Crystal, Space group, Method, Result
NiCu5Zn2, Pbam, r²SCAN, Zn quadrupolar coupling magnitude 2.43 MHz; maximum zinc nuclear quadrupole resonance (NQR) frequency 0.700 MHz
Sr2Ga3Al, P-6m2, r²SCAN, Al quadrupolar coupling magnitude 6.49 MHz; maximum aluminum nuclear quadrupole resonance (NQR) frequency 1.95 MHz
LaMg3As3, R-3, r2SCAN+rVV10, Mg quadrupolar coupling magnitude 2.83 MHz; maximum magnesium nuclear quadrupole resonance (NQR) frequency 0.804 MHz; arsenic electric field gradient (V_zz) -3.28 ×10²¹ V/m²; As quadrupolar asymmetry parameter η_Q 0.78; As quadrupolar coupling magnitude 24.6 MHz; maximum arsenic nuclear quadrupole resonance (NQR) frequency 13.5 MHz
SrSmCuTe3, Cmcm, r2SCAN+rVV10, Cu quadrupolar coupling magnitude 3.32 MHz; maximum copper nuclear quadrupole resonance (NQR) frequency 1.86 MHz
Sr2CuSi2O7, P-421m, r²SCAN, Cu quadrupolar coupling magnitude 103 MHz; maximum copper nuclear quadrupole resonance (NQR) frequency 51.7 MHz; silicon electric field gradient (V_zz) 3.56 ×10²¹ V/m²; Si quadrupolar asymmetry parameter η_Q 0.69
BaCaPd, P21/m, r²SCAN, Ca quadrupolar coupling magnitude 2.86 MHz; maximum calcium nuclear quadrupole resonance (NQR) frequency 0.610 MHz; palladium electric field gradient (V_zz) 5.50 ×10²¹ V/m²; Pd quadrupolar asymmetry parameter η_Q 0.43; Pd quadrupolar coupling magnitude 87.8 MHz; maximum palladium nuclear quadrupole resonance (NQR) frequency 25.5 MHz
La2Ni2Ga3, C2/m, r²SCAN, Ni quadrupolar coupling magnitude 10.4 MHz; maximum nickel nuclear quadrupole resonance (NQR) frequency 5.23 MHz
Mn2Fe4Ge2C, Fmmm, r²SCAN, Ge quadrupolar coupling magnitude 17.5 MHz; maximum germanium nuclear quadrupole resonance (NQR) frequency 2.83 MHz; carbon electric field gradient (V_zz) -0.29 ×10²¹ V/m²; C quadrupolar asymmetry parameter η_Q 0.68
ZrGeTeSe3, Cmc21, r2SCAN+rVV10, Ge quadrupolar coupling magnitude 63.0 MHz; maximum germanium nuclear quadrupole resonance (NQR) frequency 10.5 MHz; tellurium electric field gradient (V_zz) 81.6 ×10²¹ V/m²; Te quadrupolar asymmetry parameter η_Q 0.02
SrCaMg, I4mm, r²SCAN, Ca quadrupolar coupling magnitude 0.444 MHz; maximum calcium nuclear quadrupole resonance (NQR) frequency 0.095 MHz; magnesium electric field gradient (V_zz) 0.12 ×10²¹ V/m²; Mg quadrupolar asymmetry parameter η_Q 0.00; Mg quadrupolar coupling magnitude 0.595 MHz; maximum magnesium nuclear quadrupole resonance (NQR) frequency 0.179 MHz
K2N2Se, C2/c, r2SCAN+rVV10, N quadrupolar coupling magnitude 5.15 MHz; maximum nitrogen nuclear quadrupole resonance (NQR) frequency 3.86 MHz; selenium electric field gradient (V_zz) 0.27 ×10²¹ V/m²; Se quadrupolar asymmetry parameter η_Q 0.62
La2Mg4PdCu, Amm2, r²SCAN, Cu quadrupolar coupling magnitude 31.2 MHz; maximum copper nuclear quadrupole resonance (NQR) frequency 15.7 MHz